Task: estimate the r2SCAN result for the N–vacancy complex (N_O–Vac_In) in bixbyite indium oxide in Ia-3 (charge 0, C1 symmetry, local vibrational mode: the 2nd highest of 2, in a phonon gap) (remark: may lie within the host's longitudinal optical band).
Answer: proportion of the vibrational mode's kinetic energy localised on the nitrogen of the defect 0.50, normalized kinetic energy distribution (KED) weight in the mode for a neighboring O atom 1.25 Å away from the defect's N 0.35 and displacement angle θ relative to ⟨110⟩ (defect N) 5 degrees